Within GW (G0W0@PBE), Ba2PI (R-3m) is found to have a computed band gap of 2.08 eV.